Computed values

| crystal | space group | theory | remark | mixing enthalpy with respect to Pmn21 WMoTe4 and Pmn21 WZrTe4 [meV per atom] |
|---|---|---|---|---|
| W2ZrMoTe8 | Pm | optB88-vdW | doubtful: it includes the strain energy of another functional's geometry | 13.39 |